| compound | symmetry | system | theory | avg. transverse strain εT [%] |
|---|---|---|---|---|
| Al2 Bi1 P1 | No. 122 | -1.5% uniaxial strain along [001] | DFT-r2SCAN | 0.510 |
| Ga1 In2 Na3 O6 | No. 162 | -1% uniaxial strain along [0001] | DFT-r2SCAN | 0.059 |
| Ca1 O6 Si1 Te1 | No. 188 | +1.5% uniaxial strain along [0001] | DFT-r2SCAN | -0.163 |
| 2H-WSe2 | - | -2% uniaxial strain along [0001] | r2SCAN+D3(BJ) | 0.109 |
| Si2 Y1 | No. 191 | +0.8% uniaxial strain along [0001] | DFT-r2SCAN | -0.151 |
| SrMgAg5 | I-4m2 | -0.75% uniaxial strain along [001] | DFT-r2SCAN | 0.196 |
| Cd1 Hg5 Te6 | No. 156 | -0.8% uniaxial strain along [0001] | DFT-r2SCAN | 0.248 |
| Co1 Hf2 V3 | No. 166 | -2% uniaxial strain along [11-20] | DFT-r2SCAN | 0.695 |
| Ac1 Br1 S1 | No. 129 | +2.4% uniaxial strain along [001] | DFT-r2SCAN | -0.479 |
| Mg2 S3 Te2 Zn3 | No. 160 | +2% uniaxial strain along [1-100] | DFT-HSE06 | -0.596 |
| Ca1 O1 S1 Zn1 | No. 186 | -0.75% uniaxial strain along [11-20] | DFT-r2SCAN | 0.233 |
| Ag2 Mg1 Se4 Si1 | No. 121 | -3% uniaxial strain along [001] | DFT-HSE06 | 1.194 |
| S7 Se1 Sn2 Ta2 | No. 156 | -0.75% uniaxial strain along [11-20] | r2SCAN+D3(BJ) | 0.184 |
| AlBN2 | R3m | +0.8% uniaxial strain along [0001] | DFT-r2SCAN | -0.122 |
| N2 Se1 Th2 | No. 164 | -2% uniaxial strain along [1-100] | DFT-r2SCAN | 0.657 |
| wurtzite ZnO | P63mc | -0.5% uniaxial strain along [1-100] | DFT-r2SCAN | 0.184 |